{"formula": "Pt6Si2Ge", "sg": "P-6", "xc": "PBEsol", "remark": "doubtful: the cell and its end members may not have kept one structure", "energy of mixing from Pt2Si and Pt2Ge in the P-62m structure [meV/atom]": -8.246}